SiO2(101) surface (α-cristobalite) bearing 4.9 OH/nm² as single silanols, reaction O-Mn(iPr-amd)* + H2O + H2O → O-Mn(OH)* + HiPr-amd + H2O (co-reactant's ligand exchange; following O-H* + Mn(iPr-amd)2 → O-Mn(iPr-amd)* + HiPr-amd; the grafted Mn is bonded to one O and one OH of the surface; iPr-amd = N,N'-diisopropylacetamidinato), 1.63 nm² slab cell | transition-state theory on RPBE//r²SCAN+rVV10 (remark: r2SCAN+rVV10 missed its lab check on barriers; a barrierless path may exist; a lower path may exist) | log10 of the rate constant of crossing the barrier in s⁻¹ (from the adsorbed state, 100 °C) 9.8 | log10 of the rate constant of crossing the barrier in s⁻¹ (from the adsorbed state, 200 °C) 10.2 | log10 of the rate constant of crossing the barrier in s⁻¹ (from the adsorbed state, 300 °C) 10.4 | log10 of the rate constant of crossing the barrier in s⁻¹ (from the adsorbed state, 400 °C) 10.6